Calculated properties

When Ca3PdPt6B2 (calcium palladium platinum boride) [R-3m, #166] is calculated with DFT (r2SCAN), the single-crystal elastic constant C11 is 266 GPa, the single-crystal elastic constant C12 is 99.7 GPa, the single-crystal elastic constant C13 is 84.0 GPa, the single-crystal elastic constant C33 is 258 GPa, the single-crystal elastic constant C44 is 45.7 GPa and the single-crystal elastic constant C14 is 7.9 GPa.